Simulation summary

r2SCAN+rVV10 gives single Pb atom on a freestanding h-BN monolayer with a tetravacancy made by removing one nitrogen atom and its three nearest neighbours (where it lands) a q_Bader(Pb) of 1.23 e, a Hirshfeld-partitioned spin magnetization on Pb of 0.00 μ_B, a total spin magnetic moment of 0 μ_B and a minimum Pb–N distance of 2.19 Å.
rev-vdW-DF2 predicts that single Pb atom on freestanding 1H-NbS2 monolayer with one S vacancy in the top S layer (where it lands from below) has a q_Bader(Pb) of 0.59 e, a Hirshfeld-partitioned spin magnetization on Pb of 0.00 μ_B, a total spin magnetic moment of 0 μ_B and a minimum Pb–Nb distance of 3.25 Å.
DFT (r2SCAN) predicts that lead on a ruthenium site at a coherent twin boundary (CTB) on (10-12) in Ru (P63/mmc, hexagonal) has a Pb Bader charge, tighter site in the fault plane of 0.30 e, a distance from Pb to its nearest atom, on the tighter site in the fault plane of 2.631 Å, a Q_Bader(Pb), far from the fault of 0.33 e, a shortest interatomic distance to Pb at a site far from the fault of 2.738 Å and a V_rel (far from the fault) of 8.1 Å3.
DFT (r2SCAN) predicts that Pb interstitial in a-InGaZnO4 (charge +4, mean over cells' lowest sites) (remark: a learned potential made the glass) has a q_Bader(Pb) of 2.11 e and a total spin magnetic moment of 0 μ_B.
DFT (r2SCAN) predicts that Pb_Cu at the ISF on the (111) plane in Cu (Fm-3m, cubic) has a net atomic charge of Pb from Bader analysis, site nearest the fault plane of 0.12 e, a distance between lead and its closest atom, for Pb on the site nearest the fault plane of 2.632 Å, a Q_Bader(Pb), far from the fault of 0.12 e, a shortest interatomic distance to Pb at a site far from the fault of 2.632 Å and a V_rel (far from the fault) of 14.3 Å3.
r2SCAN+rVV10 gives Pb adatom on porous free-standing graphene lacking one six-atom ring, the 6 dangling-bond edge atoms each capped by one H (where it lands) a q_Bader(Pb) of 0.61 e, a Hirshfeld-partitioned spin magnetization on Pb of 0.00 μ_B, a total spin magnetic moment of 0 μ_B and a minimum Pb–C distance of 2.53 Å.
r2SCAN+rVV10 predicts that one Pb atom on free-standing monolayer 1H-WS2 with two neighbouring empty S columns (where it lands) has a q_Bader(Pb) of 0.58 e, a Hirshfeld-partitioned spin magnetization on Pb of 0.00 μ_B, a total spin magnetic moment of 0 μ_B and a minimum Pb–W distance of 2.98 Å.
r2SCAN+rVV10 gives one lead atom on an unsupported 1T-ZrS2 monolayer with two sulfur vacancies, one on each side, at the closest possible distance (where it lands) a q_Bader(Pb) of 0.42 e and a minimum Pb–Zr distance of 3.19 Å.